Computed values

Q: What does RPBE on rescaled PBEsol geometries give for the [010]-oriented step edge on the aluminum-terminated (100) face of NiAl (Pm-3m, #221) (unreconstructed, one layer high, from the vicinal (501) surface with terraces 14.3 Å wide, second lowest-energy edge termination in PBEsol at midway chemical potentials, whose least coordinated atom is Al with 6 neighbours, with 0.5 more Al atoms per period than the crystal and its terraces would have) (remark: such dipoles came out smaller than the few measured ones)?
A: The electric dipole moment of one repeat length of step (positive for work function change ΔΦ < 0) is -0.091 D.

Task: estimate the optB88-vdW//rev-vdW-DF2 result for BHF adsorbed on Mo(110) (remark: the same calculation in rev-vdW-DF2 missed its lab check).
Answer: E_form (ref. BH3(g), HF(g), H2(g)) -2.99 eV

Task: estimate the scalar-relativistic r2SCAN result for a neutral Cr atom interacting with a second neutral Cr atom in vacuum (lowest electronic state found, relative to the separate atoms) (remark: not checked against measurements).
Answer: interatomic potential energy U(r) at r = 0.2 Å 10713.8 eV, interatomic potential energy U(r) at r = 0.25 Å 6567.5 eV, interatomic potential energy U(r) at r = 0.3 Å 4199.8 eV, interatomic potential energy U(r) at r = 0.35 Å 2815.5 eV, interatomic potential energy U(r) at r = 0.4 Å 1976.7 eV and interatomic potential energy U(r) at r = 0.45 Å 1440.9 eV

Q: What does PBE0-D3(BJ)//ωB97X-D3(BJ) give for the gas-phase dissociative electron attachment e⁻ + Ga(allyl)Me2 → Ga(allyl)Me + CH3⁻ (remark: not checked against measurements)?
A: The thermodynamic energy threshold E_thr at 0 K is 3.14 eV.

Task: estimate the transition-state theory on HSE06-D3(BJ)//r2SCAN+rVV10 result for the etch step (*Si)2(*SiH)SiH + NF2(g) → (*Si)2(*SiH)Si• + NHF2(g) (NF2• taking H) on H-terminated Si(100)-(2×1) (one H per dimer atom) (1.18 nm² cell) (remark: this method missed its lab check on barriers; semilocal DFT tends to lower or remove radicals' barriers).
Answer: log10(r/s⁻¹) for barrier crossing per vacant site from the gas at 1 Torr and 25 °C -4.4, log10(r/s⁻¹) for barrier crossing per vacant site from the gas at 1 Torr and 250 °C -1.4, log10(r/s⁻¹) for barrier crossing per vacant site from the gas at 1 Torr and 600 °C 0.4 and log10 of the elementary-step rate constant in s⁻¹ from the adsorbed state at T = 25 °C 4.3

Task: estimate the HSE06 result for Va_{Al} in alpha-Al2O3 (net spin 1 μB at charge -2 and 0 μB at charge -3) (remark: such values missed their lab check).
Answer: E_rel (q = -2, from the q = -3 geometry) 1.03 eV, Huang–Rhys factor S for relaxation in charge state -2 from the geometry of charge state -3 14, ħΩ (charge -2, -2/-3 configuration coordinate) 59 meV, E_rel (q = -3, from the q = -2 geometry) 1.52 eV, Huang–Rhys factor S for relaxation in charge state -3 from the geometry of charge state -2 21 and ħΩ (charge -3, -2/-3 configuration coordinate) 67 meV

Task: estimate the RPBE result for a single Ru adatom on bare ZrN(100) (unreacted with the surface) (remark: the same calculation in r2SCAN+rVV10 missed its lab check).
Answer: adatom adsorption energy vs. free atom, sign chosen so that positive means bound 3.98 eV

Task: estimate the transition-state theory on rev-vdW-DF2//r2SCAN+rVV10 result for butylamine adsorbed on amorphous HfO2 with 6.7 OH per 100 Å² of surface (1.19 nm² cell, gas at 10 Pa) (remark: not checked against measurements; one patch of a glass that a learned potential made).
Answer: log10 of the equilibrium fractional coverage by the intact molecule at 250 °C, ignoring reactions -2.5

Task: estimate the RPBE//rev-vdW-DF2 result for scission of surface-bound Pt(CH3)2 into surface-bound Pt(CH3) and CH3 on Pt(111) (remark: no saddle, as the path falls straight to the products).
Answer: energy of the highest point on the proposed path relative to the adsorbed reactant 0.61 eV

Task: estimate the transition-state theory on ωB97M-V//r2SCAN+rVV10 result for (2,4-dimethylpentadienyl)(ethylcyclopentadienyl)ruthenium adsorbed on a full inhibitor layer of butylphosphonic acid (bound by BuPO3H2 + OH* → PC4H10O3* + H2O; 3.4 per nm²) on amorphous SiO2 with 4.1 OH per 100 Å² of surface (1.45 nm² cell, gas at 10 Pa) (remark: not checked against measurements; one patch of a glass that a learned potential made; the slab has a lower form; with estimated vibrations).
Answer: log10 of the equilibrium fractional coverage by the intact molecule at 250 °C, ignoring reactions -7.5

Q: What does r2SCAN + transition-state theory with a kT/h prefactor give for an O vacancy near the interface of amorphous Al2O3 on amorphous InGaZnO4 (0.2 Å into the amorphous InGaZnO4 from interface 1, total charge +1, reaction: H in the O vacancy → the vacancy + H on a nearby anion) (remark: one path at one site in one model; the products have a lower arrangement; not checked against measurements)?
A: The log10 of the backward rate constant in s⁻¹, including ZPE correction, at 125 °C is 0.8 and the log10 of the backward rate constant in s⁻¹, including ZPE correction, at 400 °C is 6.0.

Q: What does ωB97X-D3(BJ) give for the gas-phase reaction Hf(CH3)2Cp2 + Si(O)(OSiH3)2 → Hf(OSi(OSiH3)2(cyclo[CHCHCHCHCH]))(CH3)2Cp (second reactant: a molecular model of a silanone, which is an Si=O; surface modeled: silica)?
A: The first reactant's reacting Hf–C bond length is 2.50 Å, the MBO(Hf–C) for the reacting bond in the first reactant is 1.67 and the Hirshfeld partial charge on the Hf atom of the first reactant is 0.53 e.